First-principles data

KNa2LaCl6 in R3, neutral Cl vacancy (VCl) (site 2 of 2), 30-atom cell, μ_i = μ_i(pure element) | r2SCAN meta-GGA | E_form: 4.65 eV
ZrNbGe2Sb2 in P4mm, neutral Nb-on-Zr antisite (NbZr), supercell size: 24 atoms | DFT (PBEsol) | mean density of states in a window of roughly ±0.4 eV centred on E_F: 0.302 states/eV per atom
YSc3Al2N6 in C2/m, neutral N vacancy (VN) (next to 3 Al, 2 Sc and 1 Y), 36-atom cell, μ_i = μ_i(pure element) | HSE06 hybrid DFT (remark: doubtful: it includes the strain energy of another functional's geometry) | E_form: 3.62 eV
Sr2FeReO6(100) in I4/m, slab thickness = 5.5 Å | r2SCAN meta-GGA | avg. NN distance r_NN: 1.930 Å | slab thickness d between the centres of the outermost atoms: 5.443 Å | shortest interatomic distance d_min: 1.723 Å